Simulation summary

formula & symmetry & system & theory & remark & ¹⁷O CQ [MHz] & net unpaired spin inside the atomic Voronoi polyhedron [electrons] \\
\hline
low quartz (SiO2) & - & C_O-N_O complex, charge 0, spin 1/2, about C1 symmetry, nucleus: O with 2 Si at 1.61 to 1.62 Å, 2.75 Å from the atom with the most spin & r2SCAN on HSE06 geometries & - & -4.77 & 0.021 \\
alpha-Al2O3 & R-3c & C_Al-H_i complex, charge +1, spin 1/2, about C1 symmetry, nucleus: O with 1 C at 1.39 Å and 3 Al at 1.95 to 2.22 Å, 1.39 Å from the atom with the most spin & r2SCAN on HSE06 geometries & this charge is never the stable one & -9.00 & 0.066 \\